crystal; space group; functional; remark; result
CuPdGe4; R-3m, No. 166; PET-OMat-S (machine-learned potential); -; "C11 82.45 GPa; C12 86.05 GPa; C13 67.57 GPa; C33 98.88 GPa; C44 7.90 GPa; Γ-point frequency of the computational cell's topmost phonon branch 182.0 1/cm"
Bi2Sb2STe3Se2; Pm, No. 6; PBE+D3; doubtful: it includes the strain energy of another functional's geometry; enthalpy of formation -0.25 eV/atom